compound; space group; system; method; remark; electron capture barrier E_b (classical, CCD, initial charge state q = 0) [eV]
alpha-quartz GeO2; P3121; Mg on Ge's site, net spin 0 μB at charge 0 and 1 μB at charge -1, in a metastable form at charge 0; DFT-r2SCAN; "it has rearranged away from the named sites; a lower electronic state was found; one vibration describes it poorly; from an extrapolated curve; such barriers missed their lab check, and real ones can be far lower"; 0.06